Computed values

[MACE-MPA-0 (machine-learned potential)] Cs4Au7Sn2 in R-3m, Al atom occupying a Sn lattice site (Al_Sn), on 1 of 4 sublattice sites: energy of substitution = 0.04 eV
[rev-vdW-DF2] Ge2Si3 in C2/m, As substituting for Ge (next to 1 Ge and 3 Si), 1 in 12 (remark: doubtful: it includes the strain energy of another functional's geometry): energy of substitution = 0.64 eV
[GGA-PBE] Li2Si in R-3m, As atom occupying a Si lattice site (As_Si), on 1 of 8 sublattice sites (remark: doubtful: it includes the strain energy of another functional's geometry): energy of substitution = -0.99 eV
[vdW-DF-cx] GeSiO4 in P-421m, Al atom occupying a Ge lattice site (Al_Ge), on 1 of 4 sublattice sites (remark: doubtful: it includes the strain energy of another functional's geometry): energy of substitution = -2.34 eV
[MACE-MPA-0 (machine-learned potential)] HfTiN2 in P4/mmm, Sn atom occupying a Ti lattice site (Sn_Ti), on 1 of 8 sublattice sites: energy of substitution = 6.08 eV
[PET-OMat-S (machine-learned potential)] NbSi3C4 in P3m1, B atom occupying a C lattice site (B_C) (site 2 of 4), on 1 of 16 sublattice sites: energy of substitution = 1.23 eV
[GGA-PBEsol] L10 NiCu in P4/mmm, Au atom occupying a Cu lattice site (Au_Cu), on 1 of 16 sublattice sites: energy of substitution = 0.21 eV
[rev-vdW-DF2] WMo3Se2Te6 in P-6m2, P substituting for Se, 1 in 6: energy of substitution = 0.89 eV
[GGA-PBE] LiPd4AgAl2 in R-3m, Ni substituting for Ag, 1 in 4 (remark: doubtful: it includes the strain energy of another functional's geometry): energy of substitution = -0.19 eV
[revPBE] GaAlSb2 in R3m, Zn substituting for Al, 1 in 7 (remark: doubtful: it includes the strain energy of another functional's geometry): energy of substitution = 0.47 eV
[r²SCAN] TiNbC2 in R-3m, W atom occupying a Ti lattice site (W_Ti), on 1 of 7 sublattice sites: energy of substitution = 2.16 eV
[GGA-PBE] molybdenum diphosphide in P63/mmc, Nb atom occupying a Mo lattice site (Nb_Mo), on 1 of 8 sublattice sites: energy of substitution = -0.20 eV